Task: estimate the HSE06 result for the cesium plutonium fluoride CsPuF5 (C2/c, #15).
Answer: calculated direct gap E_g^dir 3.75 eV